Formula	Space group	System	Functional	Density of states within about 0.4 eV of the Fermi energy [states/eV per atom]
La6AsP2Te3	P-1	neutral Te vacancy (site 1 of 2), 36-atom cell	hybrid DFT (HSE06)	0.391
Ca2AgCu4As3	C222	Se substituting for As (4-fold site), 1 in 9	DFT (r2SCAN)	0.277